crystal, space group, case, method, remark, unoccupied surface-state depth (Ec − Ess) [eV], mean tensile surface stress (τ11 + τ22)/2 [N/m]
hexagonal CoK6S4 (10-10), "P6_3mc, No. 186", "top layer K, then 2 K", r²SCAN+rVV10, -, 0.23, 0.0
tetragonal zircon BVO (110), "I4_1/amd, No. 141", "top layer 2 O, then BiV", r2SCAN, -, 0.16, 1.0
orthorhombic Bi2Fe2Ga2O9 (001), "Pbam, No. 55", "top layer half a layer of Bi2O2, then 2 O", r²SCAN+U, -, 0.19, 0.3
Sn5O2(PO4)2, P-1, "(110) surface, ending in O over Sn", r2SCAN, -, 0.25, -0.2
monoclinic Ge3Ni2O8 (100), "C2/m, No. 12", "top layer Ni, then 2 O", r²SCAN+U, -, 0.25, -1.3
tetragonal As2Ca2OSr2 (110), "I4/mmm, No. 139", "top layer half a layer of Ca, then Sr2As2O", r²SCAN+rVV10, -, 0.12, 0.5
monoclinic Cu2FO4P (10-1), "C2/c, No. 15", "top layer O, then O and Cu", r2SCAN, -, 0.27, 2.3
monoclinic iron orthoniobate (011), "P2/c, No. 13", "top layer O, then Fe", r²SCAN+U, -, 0.28, 0.3
orthorhombic Cl3NNd2 (110), "Pbcn, No. 60", "top layer half a layer of Cl, then Cl", r2SCAN, 4f levels left out, 0.11, 0.3
monoclinic BrRe3S4 (001), "P2_1/c, No. 14", "top layer Br, then S, ReS2 and 2 Re", r2SCAN, -, 0.36, 0.0
monoclinic wolframite-type CuWO4, P2/c, "(011) surface, ending in O over Cu", r2SCAN, -, 0.44, -0.1
orthorhombic AsBePSi (001), "I2_12_12_1, No. 24", "top layer half a layer of As, then BeSi", r2SCAN, -, 0.46, 1.5
triclinic Bi2Br7Cs (001), "P-1, No. 2", "top layer Br, then Br and Bi", r²SCAN+rVV10, -, 0.10, 0.1
rhombohedral C2O6SrZn (0001), "R-3, No. 148", "top layer half a layer of Zn, then CO3", r2SCAN, -, 0.25, 0.7
orthorhombic rhodium vanadate (112), "Cmcm, No. 63", "top layer 2 O, then O", r2SCAN, -, 0.32, 2.6
emplectite BiCuS2 (102), -, "top layer S, then 2 Cu", r²SCAN+rVV10, -, 0.13, -0.3
monoclinic CuO10P2Ti2 (10-1), "P2_1/c, No. 14", "top layer TiO2, then O", r2SCAN, -, 0.41, 1.8
C22H24CuN4O4, P-1, "(11-1) surface, ending in O (out of CONH) over half a plane of C2O2H4, 2 C, CH3, CNH (out of CONH) and CH", r²SCAN+rVV10, -, 1.33, 0.1
cubic Bi13O20 (110), "I23, No. 197", "top layer half a layer of Bi, then 3 O", r2SCAN, -, 0.10, -0.3
Cs(NH3)OH, P21/c, "(011) surface, ending in H over 2 H (out of 3 H), H (out of 3 H) and NO", r²SCAN+rVV10, -, 0.97, 0.2
monoclinic As2Ga2Sr (101), "P2/m, No. 10", "top layer Sr, then Ga", r2SCAN, -, 0.10, -0.2
tetragonal La2Mn2O3Se2 (101), "I4/mmm, No. 139", "top layer half a layer of MnO, then La", r2SCAN, -, 0.15, 1.2
monoclinic copper(II) selenate (10-1), "P2_1/m, No. 11", "top layer half a layer of Cu, then O", r2SCAN, -, 0.14, -0.4
rhombohedral BiF6Ga (01-12), "R-3, No. 148", "top layer F, then 2 F", r2SCAN, -, 0.21, 1.1